compound & system & functional & remark & thermodynamic charge transition level ε(0/-1) referenced to the GaN valence band maximum [eV] \\
\hline
Ga vacancy plus 2 H near the interface of Al$_{2}$SiO$_{5}$ on GaN(0001) & at a depth of 3.5 Å in GaN, measured from interface 1 between its Ga face (0001) and Al$_{2}$SiO$_{5}$ & HSE06 hybrid DFT & one site in one model; a metastable level; this method missed its lab check & 1.30 \\